First-principles data

Calculations on Pt2GeSi (No. 31) with PET-OMat-S (machine-learned potential) yield a volume of 16.1 Å3/atom.
With PET-OMAD-S (machine-learned potential), we obtain for Li2TaNbO6 (R3) a compression modulus of 86 GPa.